Calculated properties

Task: estimate the r2SCAN result for Na3CeV2Se6 (C2/m, No. 12).
Answer: local magnetic moment on Ce 0.55 μB and local magnetic moment on V 2.11 μB

Q: What does r2SCAN give for GdRuO3 perovskite?
A: The mean Bader atomic volume of gadolinium is 13.5 Å3, the mean Bader atomic volume of ruthenium is 11.7 Å3 and the mean Bader atomic volume of oxygen is 11.1 Å3.